First-principles data

* rhombohedral lanthanum aluminate, Nb at the La position (Nb_La): DFT-HSE06 (remark: less sure for a partly filled d or f shell; r2SCAN misplaces the host's 4f levels; a charge may not be stable; the host's gap may be too narrow) (-/2-) double acceptor level above the valence band 5.32 eV, (-/2-) double acceptor level below the conduction band 0.16 eV